Computed values

- Rh$_{3}$Hf$_{2}$Sc$_{2}$ (#166): DFT-r2SCAN electron occupation of the 3d subshell per scandium atom 1.7, Sc 3d-band center vs. E$_{F}$ (occupied states) -2.00 eV, electron occupation of the 5d subshell per hafnium atom 2.9, Hf 5d-band center vs. E$_{F}$ (occupied states) -2.94 eV, electron occupation of the 4d subshell per rhodium atom 8.3, Rh 4d-band center vs. E$_{F}$ (occupied states) -3.22 eV